Computed values

[MS0] Ca2Rh (space group Fm-3m), (111)-oriented surface, 11.8 Å film (remark: doubtful: it includes the strain energy of another functional's geometry): surface formation energy = 0.54 J m-2
[PET-OMat-S (machine-learned potential)] LaCe3Ni4Bi4 (space group P-43m): polycrystalline shear modulus in the Voigt-Reuss-Hill approximation = 35.95 GPa, E_Hill = 92.55 GPa, highest Γ-point phonon frequency of the simulation cell = 150.0 cm⁻¹, energy relative to the composition-weighted average of LaNiBi and CeNiBi in their F-43m forms = -2.669 meV atom⁻¹, ν (Hill average) = 0.287, polycrystalline longitudinal sound velocity = 3.607 km/s